Computed values

O2 on the bare copper (110) surface, coverage 0.93 per nm², reacted: split into 2 × O (on Cu), 1 O-O bond opened by vdW-DF2 (remark: the same calculation in r2SCAN+rVV10 missed its lab check; other products may be lower) → energy of reactive adsorption from the gas phase, negative for exothermic adsorption -3.72 eV